Simulation summary

When a MoSeTe/W0.75Mo0.25Se2 heterobilayer is calculated with r²SCAN+rVV10, the binding energy E_b is 17.4 meV Å⁻², the interlayer distance is 3.75 Å and the interfacial dipole is -0.0510 eV. We ran r²SCAN+rVV10 with HSE06 band edges on Im-3m chromium(100) on Cmce potassium peroxide (010) (remark: this method failed a lab check: a barrier's change between two metals on one substrate) and found that its φ_Bn is 1.44 eV and its φ_Bp is 2.79 eV. We ran r²SCAN+rVV10 on a tin monosulfide/PbFI heterobilayer and found that its binding energy E_b is 13.1 meV Å⁻², its interlayer distance is 3.60 Å and its interfacial dipole is 0.141 eV. We ran r²SCAN+rVV10 with HSE06 band edges on P6/mmm tantalum diboride (10-12) on Pc Ag2ZnSiS4(010) (remark: this method failed a lab check: a barrier's change between two metals on one substrate) and found that its φ_Bn is 1.30 eV and its φ_Bp is 1.68 eV. When R-3m Bi2GeTe4(0001) with a Fm-3m iridium(111) overlayer is calculated with r²SCAN+rVV10, the shortest interfacial contact distance is 2.57 Å and the interfacial dipole is 0.985 eV. When P21/m Bi2In4S9(001) with a Fm-3m silver(110) overlayer, coincidence cell 3 is calculated with r²SCAN+rVV10 (remark: this method failed a lab check: work of separation), the work of separation (WoS) is 1.07 J/m^2. We ran r²SCAN+rVV10 on P63/mmc ruthenium(0001) with a R-3m bismuth(0001) overlayer and found that its work of separation (WoS) is 1.70 J/m^2, its shortest interfacial contact distance is 2.82 Å and its contact potential difference Φ(Bi) − Φ(Ru) is -0.807 eV. We ran r²SCAN+rVV10 on the iron(110)–tantalum hemicarbide (01−11) (anti-CdI2 structure) interface and found that its interfacial cleavage energy is 4.17 J/m^2, its work of adhesion W_ad (at most 2γ_metal) is 4.17 J/m^2, its contact angle θ is 62.0 degrees and its interfacial distance is 2.05 Å.